First-principles data

compound	case	method	remark	Ge 3d5/2 binding energy (referenced to the vacuum level of the adsorbate-free surface, calibrated to one measured line) [eV]	Ge 3d5/2 core-level shift with respect to the substrate line [eV]	initial-state component of the Ge 3d5/2 binding energy shift with respect to the substrate line [eV]	Ge 3d5/2 core-level shift from the substrate line (final-state part only) [eV]
(OH + H)/Ge(100)-(2×1) (one pair per dimer, all OH on one side of the row)	surface Ge atom (bonded to H and 2 Ge, and to F of the adsorbate; 1.6 Å below the adsorbate-free surface's top heavy atom) beside reacted ClF3 (split into ClF (with no bond to the surface) and 2 × F (on Ge)), θ = 0.78 nm⁻²	r²SCAN ΔSCF on r²SCAN+rVV10 geometries	a 3p hole stands in for the 3d one; other products may be lower	34.56	0.72	0.24	0.48